formula, system, functional, remark, ΔE_seg from a substitutional site in bulk NiAl (negative = attractive) [eV]
Ni-substituting Zn at the [001] symmetric tilt Σ5 (310) grain boundary in CsCl-type NiAl, "on a Ni site at a distance of 1.2 Å from the grain boundary plane, 1 solute atom per 0.78 nm² of boundary", r2SCAN, not checked against measurements, -0.64